| crystal | symmetry | system | theory | remark | result |
|---|---|---|---|---|---|
| PtS2 on SiH | - | - | r2SCAN+rVV10 with HSE06 band edges | - | electron barrier from SiH into PtS$_{2}$ -1.64 eV |
| Mo$_{2}$N (001) [I4$_{1}$/amd]/SrTiO$_{3}$ (100) [Pm$\bar{3}$m] interface | - | - | r2SCAN+rVV10 | - | smallest cross-interface atomic separation 2.04 Å; interface dipole potential -0.336 eV |
| R-3c Ni3C(10-14) on P-4m2 AlGaAs2(112) [zincblende (110)] | - | - | r2SCAN+rVV10 | this method failed a lab check: work of separation | work per unit area to separate the interface into two free surfaces 2.80 J/m^2 |
| Ta on top of GaP (100) | - | - | r2SCAN | - | interface energy E$_{int}$ -0.668 J/m^2 |
| KMgF$_{3}$ (100) [Pm$\bar{3}$m]/ZnS (110) [F$\bar{4}$3m] interface | - | - | r2SCAN+rVV10 | - | work per unit area to separate the interface into two free surfaces 0.313 J/m^2; smallest cross-interface atomic separation 2.19 Å; interface dipole potential -0.836 eV |
| I-42d AgAlTe2(101) on Pmn21 Ag3PS4(100) | - | - | r2SCAN+rVV10 | - | work per unit area to separate the interface into two free surfaces 0.766 J/m^2; smallest cross-interface atomic separation 2.30 Å; interface dipole potential 0.213 eV |
| Ta$_{2}$O$_{5}$ (100) [C2/c]/LaFeO$_{3}$ (110) [Pnma] interface | - | - | r2SCAN+rVV10 with HSE06 band edges | - | hole barrier from Ta$_{2}$O$_{5}$ into LaFeO$_{3}$ -0.677 eV; electron barrier from LaFeO$_{3}$ into Ta$_{2}$O$_{5}$ 0.352 eV |
| MgAl$_{2}$O$_{4}$ (111) [Fd$\bar{3}$m]/ScAl$_{3}$N$_{4}$ (010) [Cm] [wurtzite (11-20)] interface | - | - | r2SCAN+rVV10 | - | work per unit area to separate the interface into two free surfaces 2.53 J/m^2; smallest cross-interface atomic separation 1.76 Å; interface dipole potential -1.59 eV |
| Pca21 HfO2(100) on Fm-3m BaS(100) | - | - | r2SCAN+rVV10 with HSE06 band edges | - | hole barrier from HfO$_{2}$ into BaS -2.05 eV; electron barrier from BaS into HfO$_{2}$ 0.921 eV |
| Pm-3m LaSn3(110) on Fm-3m LiF(100) | - | - | r2SCAN+rVV10 | - | smallest cross-interface atomic separation 2.61 Å; interface dipole potential 1.24 eV |
| RuO$_{2}$ on top of ZnS (001) | - | - | r2SCAN with HSE06 band edges | this method failed a lab check: a barrier's change between two contacts on one III–V crystal; this method failed a lab check: a barrier's change between two nitrides or other such compounds on Si or Ge | Schottky barrier to the conduction band 2.23 eV; Schottky barrier to the valence band 1.13 eV |
| Ru$_{5}$Si$_{3}$ (100) [Pbam]/Al$_{2}$O$_{3}$ (0001) [R$\bar{3}$c] interface | - | - | r2SCAN+rVV10 | - | smallest cross-interface atomic separation 1.85 Å; interface dipole potential 0.743 eV |
| Zr3P | P42/n | (001) surface | r2SCAN | - | work function φ 3.75 eV |
| yttrium rhenium silicide (YRe$_{4}$Si$_{2}$) | P4$_{2}$/mnm, #136 | - | r2SCAN | - | crystal density 13.23 g/cc; signed distance to the hull of all other phases (positive above) -114 meV atom⁻¹; atomization energy per atom 6.75 eV atom⁻¹; D(E$_{F}$) 0.49 per eV per atom |
| BeO (10$\bar{1}$0) [P6$_{3}$mc]/BaAl$_{2}$O$_{4}$ (10$\bar{1}$0) [P6$_{3}$22] interface, fit 2 | - | - | r2SCAN+rVV10 with HSE06 band edges | - | hole barrier from BeO into BaAl$_{2}$O$_{4}$ -0.264 eV; electron barrier from BaAl$_{2}$O$_{4}$ into BeO 3.70 eV |
| zirconium rhenium silicide (ZrReSi) | P4$_{1}$22, #91 | - | r2SCAN | - | formation energy from the elements -0.63 eV atom⁻¹ |